Calculated properties

When interstitial H near the interface of nitrided SiO2 on Si0.75Ge0.25(110) strained to Si (0.5 Å into the amorphous SiO2 from interface 1, bonded to 1 N at charge +1, bonded to 1 Si at charge -1) is calculated with HISS (remark: one site in one model; a metastable level in HSE06; the H stays a proton, with its electrons on the stack's own atoms; the same calculation in HSE06 missed its lab check), the 0/-1 CTL relative to the Si$_{0.75}$Ge$_{0.25}$ VBM is 0.92 eV. When a Si vacancy (V_Si) near the interface of a coherent Si$_{0.75}$Ge$_{0.25}$ film on Si(001) (3.4 Å on the silicon side of interface no. 1) is calculated with TASK (remark: one site in one model; one charge is only metastable; the same calculation in HSE06 missed its lab check), the +2/+1 CTL relative to the Si$_{0.75}$Ge$_{0.25}$ VBM is -0.32 eV.